Simulation summary

When CuZnAlP2 in Pmmm is calculated with PBE+D3(BJ) (remark: without LO-TO splitting), the highest zone-center phonon is 340 cm-1.

We ran PET-MAD-S 1.6 (machine-learned potential) on CsSnClI2 in Pmmm, #47 (remark: without LO-TO splitting) and found that its highest zone-center phonon is 114 cm-1.